Computed values

Q: What does r2SCAN give for cubic AgZr<sub>7</sub> (Fm-3m)?
A: The average net Bader charge per Zr atom is 0.20 e and the average net Bader charge per Ag atom is -1.33 e.

Task: estimate the r2SCAN result for orthorhombic Al<sub>5</sub>Ru<sub>6</sub>Zn (Immm).
Answer: average net Bader charge per Ru atom -1.76 e, average net Bader charge per Zn atom 0.32 e and average net Bader charge per Al atom 2.05 e

Q: What does r2SCAN+rVV10 give for Ba7Bi3N2 (Cmmm)?
A: The average net Bader charge per Ba atom is 1.24 e, the average net Bader charge per Bi atom is -1.77 e and the average net Bader charge per N atom is -1.69 e.

Q: What does r2SCAN give for tetragonal Al<sub>3</sub>NiY<sub>4</sub> (P4/mmm)?
A: The average net Bader charge per Y atom is 1.39 e, the average net Bader charge per Ni atom is -1.62 e and the average net Bader charge per Al atom is -1.32 e.

Q: What does r2SCAN give for monoclinic B<sub>2</sub>MgO<sub>16</sub>S<sub>4</sub> (C2/c)?
A: The average net Bader charge per Mg atom is 1.81 e, the average net Bader charge per B atom is 2.46 e, the average net Bader charge per S atom is 4.10 e and the average net Bader charge per O atom is -1.45 e.

Task: estimate the r2SCAN result for trigonal Ba<sub>3</sub>InO<sub>9</sub>Zr<sub>2</sub> (P-3m1).
Answer: average net Bader charge per Ba atom 1.59 e, average net Bader charge per In atom 1.97 e, average net Bader charge per Zr atom 2.63 e and average net Bader charge per O atom -1.33 e

Q: What does r2SCAN give for Ca2ScNbO6 (C2/m)?
A: The average net Bader charge per Ca atom is 1.61 e, the average net Bader charge per Sc atom is 2.10 e, the average net Bader charge per Nb atom is 2.87 e and the average net Bader charge per O atom is -1.37 e.

Task: estimate the r2SCAN result for tetragonal AuNbTi<sub>2</sub> (P4/mmm).
Answer: average net Bader charge per Ti atom 1.05 e, average net Bader charge per Nb atom -0.56 e and average net Bader charge per Au atom -1.54 e

Q: What does r2SCAN+U+rVV10 give for rhombohedral Cl<sub>2</sub>CsIMn (R-3m)?
A: The average net Bader charge per Cs atom is 0.88 e, the average net Bader charge per Mn atom is 1.36 e, the average net Bader charge per I atom is -0.69 e and the average net Bader charge per Cl atom is -0.78 e.

Task: estimate the r2SCAN+U result for CaNi2Fe(PO4)3 (Imma).
Answer: average net Bader charge per Ca atom 1.72 e, average net Bader charge per Ni atom 1.41 e, average net Bader charge per Fe atom 2.04 e, average net Bader charge per P atom 3.87 e and average net Bader charge per O atom -1.51 e

Q: What does r2SCAN give for hexagonal GaN<sub>2</sub>SV<sub>4</sub> (P-6m2)?
A: The average net Bader charge per Ga atom is -0.71 e, the average net Bader charge per V atom is 1.34 e, the average net Bader charge per N atom is -1.75 e and the average net Bader charge per S atom is -1.16 e.

Task: estimate the r2SCAN result for cubic ordered Ga<sub>0.875</sub>Al<sub>0.125</sub>As (F-43m).
Answer: average net Bader charge per Ga atom 0.77 e, average net Bader charge per Al atom 2.08 e and average net Bader charge per As atom -0.93 e